First-principles data

formula  case  method  remark  infrared intensity (per cell, field normal to the surface) [km/mol]
amorphous SiO2 with 4.1 OH per nm²  band of the skeletal bend at N bonded to two C and Hf (mixed with the torsion of CH3 bonded to N; torsion of CH3 bonded to C; one mode per cell) at the reacting site before the step O-H* + O-Hf(NEtMe)3* → (O)2Hf(NEtMe)2* + HNEtMe (earlier: Hf(NEtMe)4 binds at O-H and loses NEtMe as HNEtMe), 1.5 nm² cell  GGA-PBEsol  not checked against measurements; one small patch, and a learned potential made the glass; less sure, as it couples to atoms that were held  21
Si(111) slab with H atoms on the remaining surface sites  band of the bend of SiH bonded to three Si (2 modes per cell) at the reacting site after the step PH3(g) → PH2* + H* (at two neighbouring top atoms (bare Si and bare Si)), cell area 1.2 nm²  GGA-PBEsol  not checked against measurements; the product may have lower forms  0.0